DFT results

Q: What does HSE06 give for cubic PbTiO3 (Pm-3m) (started as Pm-3m)?
A: The theoretical smallest direct gap is 2.709 eV.

Q: What does PBE give for Hf3N4 (I-43d)?
A: The theoretical smallest direct gap is 1.940 eV.
When Hf3N4 (cubic (c-Hf3N4), I-43d) is measured, the band gap is 1.8 eV.